Calculations on Y3VO6 (space group Cmc21) (gap: HSE06, wavelength: 589, thickness: 500) with r2SCAN+U with independent particles and HSE06's gap, at 589 nm yield a refractive index at 589 nm, if that lies below the direct gap of 2.01 and a birefringence at 589 nm, if that lies below the direct gap of 0.060.
Calculations on Ba2HfS4 (space group I4/mmm) (gap: G0W0, wavelength: 589, thickness: 500) with r2SCAN with independent particles and G0W0's gap, at 589 nm yield a refractive index at 589 nm, if that lies below the direct gap of 2.55 and a birefringence at 589 nm, if that lies below the direct gap of 0.071.
With r2SCAN+rVV10 with independent particles and G0W0's gap, at 589 nm, we obtain for TlBC4N4 (space group I41/a) (gap: G0W0, wavelength: 589, thickness: 500) a refractive index at 589 nm, if that lies below the direct gap of 1.66 and a birefringence at 589 nm, if that lies below the direct gap of 0.021.
With r2SCAN+U with independent particles and HSE06's gap, at 589 nm, we obtain for double perovskite Ba2MnWO6 (space group Fm-3m) (gap: HSE06, wavelength: 589, thickness: 500) a refractive index at 589 nm, if that lies below the direct gap of 2.19 and a birefringence at 589 nm, if that lies below the direct gap of 0.000.
With r2SCAN with independent particles and HSE06's gap, at 589 nm, we obtain for ZnIn2SnO6 (space group Ibca) (gap: HSE06, wavelength: 589, thickness: 500) a refractive index at 589 nm, if that lies below the direct gap of 2.01 and a birefringence at 589 nm, if that lies below the direct gap of 0.005.
With r2SCAN with independent particles and HSE06's gap, at 589 nm, we obtain for TlNdSe2 (space group R-3m) (gap: HSE06, wavelength: 589, thickness: 500) (remark: 4f levels left out) a refractive index at 589 nm, if that lies below the direct gap of 3.00 and a birefringence at 589 nm, if that lies below the direct gap of 0.038.
Calculations on B1 MgO (gap: G0W0, wavelength: 589, thickness: 500) with r2SCAN with independent particles and G0W0's gap, at 589 nm yield a refractive index at 589 nm, if that lies below the direct gap of 1.64 and a birefringence at 589 nm, if that lies below the direct gap of 0.000.